1. tetragonal Mn2HfGe4O12 [#125]: r2SCAN+U shifted to the HSE06 gap refractive index at long wavelengths 1.85, electronic permittivity 3.42, refractive index at 589 nm 1.88, birefringence at long wavelengths 0.007, birefringence at 589 nm 0.007, Abbe number 42
2. monoclinic AgTaBr6 [#12]: r2SCAN+rVV10 shifted to the HSE06 gap refractive index at long wavelengths 2.27, electronic permittivity 5.16, refractive index at 589 nm 2.53, birefringence at long wavelengths 0.114, birefringence at 589 nm 0.064, onset of direct absorption at 1 per μm 2.32 eV